compound, symmetry, system, theory, remark, result
C4MoTi3, #12, -, DFT (r2SCAN), -, DOS near E_F (about ±0.2 eV) 0.312 states/eV per atom
Mo4W5, #139, -, hybrid DFT (HSE06), -, DOS near E_F (about ±0.2 eV) 0.368 states/eV per atom
HfS2Se2Ta, #12, "sheet, N = 4 layers", r2SCAN+rVV10+SOC, -, DOS near E_F (about ±0.2 eV) 0.393 states/eV per atom
barium vanadium sulfide, -, "(110) film, ~11 Å thick", DFT (r2SCAN), -, DOS near E_F (about ±0.2 eV) 0.301 states/eV per atom; spin polarization near the Fermi level 62.88 %; maximum spin magnetic moment on a single atom 1.054 μ_B
S6Se2Sn3Ta, #6, "sheet, N = 2 layers", HSE06+D3(BJ), -, DOS near E_F (about ±0.2 eV) 0.119 states/eV per atom
PdTa2, #69, -, optB88-vdW, -, DOS near E_F (about ±0.2 eV) 0.757 states/eV per atom; avg. Fermi velocity v_F 4.595 10⁵ m/s
CeRu2P2, I4/mmm, "(100) surface, 8.0 Å film", hybrid DFT (HSE06), -, DOS near E_F (about ±0.2 eV) 0.569 states/eV per atom
W5As4, -, "(110) film, about 14 Å thick", hybrid DFT (HSE06), -, DOS near E_F (about ±0.2 eV) 0.417 states/eV per atom
Co3Fe3Ni2Pt2, #99, -, DFT (r2SCAN), -, DOS near E_F (about ±0.2 eV) 0.564 states/eV per atom; spin polarization near the Fermi level -53.98 %; Hill shear modulus 91.75 GPa; isotropic Young's modulus in the Voigt–Reuss–Hill (VRH) scheme 240.9 GPa; elastic modulus C11 286.9 GPa; elastic modulus C12 172.4 GPa
Zr4RhGa, I422, "(100) surface, 9.9 Å film", r2SCAN+D3(BJ)+SOC, -, DOS near E_F (about ±0.2 eV) 0.958 states/eV per atom
BaCa3Pd, -, "(10-10) film, slab thickness of about 14 Å, surface indexed in the ordered cell", hybrid DFT (HSE06), -, DOS near E_F (about ±0.2 eV) 0.749 states/eV per atom
Ga2IrO6, -, "(010) film, roughly 10 angstroms thick, using the ordered phase's crystallographic axes, outermost oxygen atoms replaced by sulfur", DFT (r2SCAN), -, DOS near E_F (about ±0.2 eV) 0.305 states/eV per atom; spin polarization near the Fermi level -35.72 %; maximum spin magnetic moment on a single atom 0.475 μ_B
Ta3Mo3C4, P4mm, "(110) surface, 8.8 Å film", hybrid DFT (HSE06), -, DOS near E_F (about ±0.2 eV) 0.365 states/eV per atom
NiCu2Al2, Cm, "(010) surface, 5.3 Å film", WC, doubtful, DOS near E_F (about ±0.2 eV) 0.373 states/eV per atom
CaGa5PdPt(010) surface, #44, slab thickness = 11.0 Å, DFT (r2SCAN), -, DOS near E_F (about ±0.2 eV) 0.429 states/eV per atom
Mo8Ta(100) surface, #139, slab thickness = 9.4 Å, hybrid DFT (HSE06), doubtful, DOS near E_F (about ±0.2 eV) 0.712 states/eV per atom
MoRh2Zn, P4/mmm, -, TM, -, DOS near E_F (about ±0.2 eV) 0.605 states/eV per atom; avg. Fermi velocity v_F 5.374 10⁵ m/s
iridium(0001) surface, #166, slab thickness = 13.3 Å, hybrid DFT (HSE06), -, DOS near E_F (about ±0.2 eV) 0.817 states/eV per atom
MgScZnIn, F-43m, "(110) surface, 12.0 Å film", DFT-PBEsol, doubtful, DOS near E_F (about ±0.2 eV) 0.473 states/eV per atom
In3Ni7(100) surface, #12, slab thickness = 13.0 Å, BLYP, -, DOS near E_F (about ±0.2 eV) 1.050 states/eV per atom
Rh8V, -, "(100) film, slab thickness ca. 8 Å, Miller indices {110} referred to the underlying cubic lattice", DFT (LDA), -, DOS near E_F (about ±0.2 eV) 1.217 states/eV per atom
CaLa2P, #166, -, rMS-RPBEl, -, DOS near E_F (about ±0.2 eV) 1.301 states/eV per atom; avg. Fermi velocity v_F 2.055 10⁵ m/s
Ag2BaY(110) surface, #123, slab thickness = 10.6 Å, DFT (r2SCAN), -, DOS near E_F (about ±0.2 eV) 0.941 states/eV per atom
MgN6Ti5(010) surface, #12, slab thickness = 4.5 Å, DFT-PBEsol, doubtful, DOS near E_F (about ±0.2 eV) 0.326 states/eV per atom
HfMn2Nb(110) surface, #123, slab thickness = 6.5 Å, MVS, -, DOS near E_F (about ±0.2 eV) 0.642 states/eV per atom; spin polarization near the Fermi level -23.08 %; maximum spin magnetic moment on a single atom 2.990 μ_B
Nb8Rh(110) surface, #139, slab thickness = 6.8 Å, hybrid DFT (HSE06), -, DOS near E_F (about ±0.2 eV) 0.841 states/eV per atom
Al2FeMn, -, "(110) film, ~8 Å thick, outermost Al replaced by V", DFT (r2SCAN), doubtful, DOS near E_F (about ±0.2 eV) 0.571 states/eV per atom; spin polarization near the Fermi level -38.69 %; maximum spin magnetic moment on a single atom 3.733 μ_B
Bi2CTi6, #139, -, DFT (r2SCAN), "doubtful: the average over energy may be far from the value at the Fermi level itself, and can even change the other way", DOS near E_F (about ±0.2 eV) 0.944 states/eV per atom
Ir3MgV2, #123, -, r2SCAN+SOC, -, DOS near E_F (about ±0.2 eV) 0.905 states/eV per atom
AuPd(100) surface, #51, slab thickness = 11.7 Å, hybrid DFT (HSE06), -, DOS near E_F (about ±0.2 eV) 0.413 states/eV per atom
lithium, -, "(0001) film, ~15 Å thick", LDA (VWN), -, DOS near E_F (about ±0.2 eV) 0.528 states/eV per atom
GeLaNi(11-20) surface, #194, slab thickness = 6.2 Å, DFT (r2SCAN), -, DOS near E_F (about ±0.2 eV) 1.110 states/eV per atom